First-principles data

compound  space group  case  functional  remark  formation energy [eV per atom]
tetragonal ordered CdS₀.₄Se₀.₄Te₀.₂  I4̄m2  -  PBE+D3  doubtful: it includes the strain energy of another functional's geometry  -0.59
tetragonal IrPtRh₂Ni₂Al₆  I4mm  -  PBE  -  -0.88
monoclinic ordered Mg₀.₅Cd₀.₅Cl₂  P2/c  2D sheet, layer number N = 1  MACE-MPA-0+D3(BJ) (machine-learned potential)  -  -1.64
orthorhombic TiWV₂Ge₈  C222  -  PBE  -  -0.12